DFT results

According to r2SCAN+rVV10, ZrSn [Fm-3m] has an E_form of -0.45 eV per atom. At the DFT-r2SCAN level, SrCaTe2 [R-3m] shows a theoretical direct gap Eg^dir of 2.96 eV. According to DFT-r2SCAN, MoIrSi [Pnma, orthorhombic] has an incompressibility of 275 GPa. According to r2SCAN+rVV10, Cs2In2As2O [C2/m] has a ρ of 5.36 g/cm3, an E_compound − E_competing phases of -23 meV atom⁻¹ and a cohesive energy of the solid of 3.21 eV per atom.